Computed values

At the r2SCAN meta-GGA level, an O atom (bonded to 3 In; 2.69 Å from the defect) at an O vacancy holding one H (charge +1; as H on metal; the missing O was bonded to 2 In and 1 Ga; nearest metals In at 2.0 Å, In at 2.2 Å, Ga at 2.9 Å, In at 3.3 Å and In at 3.9 Å) in amorphous InGaZnO_x (In/Ga/Zn molar ratio 4/1/1) (remark: not checked against measurements; a learned potential made the glass; includes a lasting rearrangement of the glass; without the cell's charged background, about 0.2 eV higher per unit of positive charge; with the core hole its sign may differ) shows an initial-state oxygen 1s core-electron binding energy minus its mean value in the film without defects of 0.03 eV and an initial-state chemical shift of the O 1s XPS binding energy from the same atom's defect-free value of 0.16 eV.
At the r2SCAN-D4//ωB97X-D3(BJ) level, the gas-phase dissociative ionization e⁻ + SiF2(OiPr) → SiF(OiPr) + F⁺ + 2 e⁻ (remark: not checked against measurements) shows a thermochemical reaction threshold ΔE(0 K) of 22.29 eV.
According to RPBE//r2SCAN+rVV10, the ligand transfer F* + BCl3 → Cl* + BFCl2, which hands Cl to a top Sn atom (originally bonded to 6 F) on SnF4 (001) (1.65 nm^2 surface supercell) (remark: r2SCAN+rVV10 missed its lab check on barriers) has a reaction barrier with respect to the adsorbed reactant of 0.94 eV, a transition-state energy vs. reactants at infinite separation of 1.26 eV, a reverse barrier from the adsorbed products of 1.75 eV and an overall activation energy with desorption included, taken as the largest climb from any state to a later one of 1.26 eV.
According to ωB97X-D3(BJ), gaseous LuF3⁺ (doublet, cation of: lutetium trifluoride) has a charge on the Lu atom from Hirshfeld population analysis (HPA) of 1.42 e, a least positive Hirshfeld partial charge among the fluorine atoms of -0.28 e, a highest q_Hirshfeld among the F atoms of -0.07 e, a Hirshfeld spin population ρ_spin(Lu) of -0.01, a lowest spin population on an individual fluorine atom from Hirshfeld analysis of 0.00 and a maximum Hirshfeld spin population ρs(F) of 0.51.
According to r2SCAN meta-GGA, an O atom (bonded to 2 Ga and 1 Zn at 1.83 to 2.15 Å) in amorphous InGaZnO4 (defect-free, quenched sample 2) (remark: such values missed their lab check; a learned potential made the glass; the sign means little, as η is near 1) has a ¹⁷O QCC (C_Q) of 4.16 MHz and an EFG tensor asymmetry of 0.93.
According to r2SCAN meta-GGA, O vacancy near the amorphous SiO2/amorphous InGaZnO4 interface (at a depth of 3.3 Å in amorphous InGaZnO4 from interface 1) (remark: one site in one model; a metastable level in HSE06; the glass itself may hold the carrier; includes a wider rearrangement of the stack; the same calculation in HSE06 missed its lab check) has a thermodynamic transition level ε(+1/0) relative to the valence band maximum of amorphous InGaZnO4 of 1.15 eV.
At the r2SCAN meta-GGA level, layered hexagonal (held flat) AlN with Ca on 16.7% of the cation sites and Si on 16.7% of the cation sites (stress-free, one quasi-random Al32Ca8Si8N48 cell) (remark: the same calculation in HSE06 missed its lab check) shows a calculated bandgap energy (counting any defect levels) of 2.65 eV.
At the r2SCAN+rVV10 with spin–orbit coupling level, N on S's site beside N on S's site in the same plane in free-standing monolayer 2H-MoS2 (remark: such values missed their lab check) shows an ε(0/+1) − Ev of -0.24 eV, an Ec − ε(0/+1) of 1.97 eV, a (+1/0) charge transition level relative to the vacuum level of -6.37 eV, an ε(-1/0) − Ev of 0.99 eV, an Ec − ε(-1/0) of 0.74 eV and a (0/-1) charge transition level relative to the vacuum level of -5.13 eV.
At the RPBE on r2SCAN geometries level, vacancy-mediated Cu diffusion in NbC [Fm-3m, cubic] (occupying the Nb lattice site, associated with a missing Nb atom) (remark: the same calculation in r2SCAN missed its lab check; the ideal crystal is unstable in this method) shows a diffusion activation energy at constant vacancy concentration of 3.74 eV.
At the PBE0-D3(BJ)//ωB97X-D3(BJ) level, the gas-phase dissociation ZnEt(OH) → Zn(OH) + C2H5 (remark: not checked against measurements) shows a bond dissociation energy (BDE) at 0 K of 2.85 eV.
According to r2SCAN+rVV10, rock salt GaN with Zn on 8.33% of the cation sites and Nb on 4.17% of the cation sites (stress-free, one quasi-random Ga42Zn4Nb2N48 cell) has a CN_eff(N) of 5.9 and a mean bond distance of N to its bonded neighbours of 2.111 Å.
At the transition-state theory on optB88-vdW//r2SCAN+rVV10 level, the reaction HfCl4 → HfCl3* + Cl* at a full inhibitor layer of pentanenitrile (bound by BuCN → C5H8N* + ½ H2; 2.7 per nm²) on clean (110) facet of W (in-plane cell area 1.48 nm², pressure of the gas 10 Pa) (remark: not checked against measurements; from a constrained structure, not a true saddle; the product can fall back, so it assumes a further step that takes 1 s; the top may be a constrained point on the way into the layer; with estimated vibrations) shows a log10 of the site-normalised net rate (s⁻¹) at 150 °C, parallel reactions not considered of -5.5, a log10 of the site-normalised net rate (s⁻¹) at 250 °C, parallel reactions not considered of -7.1 and a log10 of the site-normalised net rate (s⁻¹) at 350 °C, parallel reactions not considered of -8.2.